## SnTiSc2O6 in #165
r2SCAN+rVV10 results
volume per atom: 13.6 Å^3/atom

## HfK5O3N in #14
r2SCAN results
ΔEf: -1.64 eV atom⁻¹

## Sn4Fe3V3 in #1
r2SCAN results
largest atomic magnetic moment: 2.77 μB
magnetization: 0.13 T
magnitude of the spin polarisation P at the Fermi energy: 1 %

## V2Ba2O5 in #123
r2SCAN results
volume per atom: 13.9 Å^3/atom